Simulation summary

A Si atom (bonded to 3 O at 1.62 to 1.65 Å and 1 Si at 2.63 Å; 1.4 Å from the defect's centre; 3.3 Å into the amorphous SiO2 from the interface) at an O vacancy (charge 0; 3.0 Å into the amorphous SiO2 from the interface) in a stack of SiO2 on Si0.5Ge0.5(001) strained to Si was studied in r2SCAN ΔSCF on HSE06 geometries (remark: atoms' shifts narrowly missed their lab check; one small model of the interface; the alloy is an ordered stand-in; a final state kept from drawing electrons into an empty level; the frozen core made Si's shifts 12% too large in test molecules; includes this model's interface dipole), where its Si 2p CLS vs. the mean BE in the defect-free Si0.5Ge0.5 interior equals 3.90 eV.
A Si atom (bonded to 4 O at 1.58 to 1.65 Å; 3.1 Å from the defect's centre; 6.1 Å into the amorphous SiO2 from the other interface) at an O vacancy (charge +2; 4.8 Å into the amorphous SiO2 from the interface) in a stack of amorphous Al2O3/amorphous SiO2 heterostructure was studied in r2SCAN ΔSCF on HSE06 geometries (remark: atoms' shifts narrowly missed their lab check; one small model of the interface; atoms move off their sites; the frozen core made Si's shifts 12% too large in test molecules), where its ΔEB(Si 2p) relative to the same atom in the defect-free system equals 1.04 eV.
Within HSE06 ΔSCF on r2SCAN geometries, a defect pair of K in an interstitial position and a C atom occupying an O lattice site in quartz (SiO2) in P3_221 (charge -1, atom: Si with 3 O at 1.64 to 1.68 Å and 1 C at 1.75 Å, part of the defect) (remark: such values missed their lab check; the frozen core may make Si's shifts 10 to 20% too large) is found to have a Si 2p XPS chemical shift relative to the defect-free host of -1.99 eV.
Within HSE06 ΔSCF, a Si atom (bonded to 1 H at 1.50 Å and 3 N at 1.67 to 1.74 Å; bonded to the added H; 1.8 Å into the amorphous Si3N4 from the interface) at an N vacancy with added H (charge 0; 0.3 Å into the amorphous Si3N4 from the interface) in a stack of Si3N4 on (001)-oriented Si (remark: atoms' shifts narrowly missed their lab check; one small model of the interface; atoms move off their sites; the frozen core made Si's shifts 12% too large in test molecules) is found to have a ΔEB(Si 2p) relative to the same atom in the defect-free system of -0.58 eV.